Computed values

According to PET-MAD-S 1.6 (machine-learned potential), AlN2Sc (space group #123) has an elastic Debye temperature of 1018 K.
At the DFT-PBEsol level, a slab cut parallel to the (11-20) plane of GaInN2 (thickness t ≈ 8 Å (ordered-cell indices), As substitution at the outermost In sites) shows an ionization energy of 5.10 eV.
According to DFT-PBE, the (001) face of Co (space group #225) (t_film = 8.8 Å) has a density of states within about 0.2 eV of the Fermi level of 1.193 states/eV per atom, a spin polarisation near the Fermi level of -75.31 % and a largest spin moment on one atom of 1.840 μB.
According to DFT-PBE, the (110) surface of chalcopyrite AgGaS2 (space group I-42d) (6.1 Å film) has a surface energy of 0.35 J/m2.
At the DFT-PBE level, the (110) face of B2 AlCo (space group #221) (t_film = 10.0 Å) shows a density of states within about 0.2 eV of the Fermi level of 0.595 states/eV per atom.
According to DFT-PBEsol, the (11-20) surface of MgGeN2 (space group P3m1) (6.4 Å film) has an electron affinity of 3.97 eV.
At the MACE-MPA-0 (machine-learned potential) level, MnCoPt3Ni3 (space group P4mm) shows an elastic constant C44 of 113.6 GPa and a Poisson's ratio (Hill average) of 0.310.
At the DFT (r2SCAN) level, the (010) face of Pt2Mo-type Ni2V (t_film = 5.3 Å) shows a density of states within about 0.2 eV of the Fermi level of 1.063 states/eV per atom, a spin polarisation near the Fermi level of 15.34 % and a largest spin moment on one atom of 1.727 μB.